VAl<sub>2</sub> in I4<sub>1</sub>/amd, no. 141 by DFT (r2SCAN) → average imaginary part of the interband relative permittivity (800–2500 nm) 46